Simulation summary

DFT-r2SCAN gives V(Hf) (q = 0) in Sc₄HfNi₅ intermetallic (space group P4/mmm) (40-atom cell) a density of states within about 0.4 eV of the Fermi level of 0.688 states/eV per atom.
r²SCAN+SOC predicts that Ta(Ti) in Ti₂Ru intermetallic (space group I4/mmm) (1 in 18) has a density of states within about 0.4 eV of the Fermi level of 0.897 states/eV per atom.
BEEF-vdW gives the niobium platinum boride Nb₆PtB₇ (space group C2/c) (far pair) a density of states within about 0.4 eV of the Fermi level of 0.363 states/eV per atom.
r²SCAN+rVV10 gives gersdorffite-P213 (nickel arsenide sulfide) a density of states within about 0.4 eV of the Fermi level of 0.493 states/eV per atom.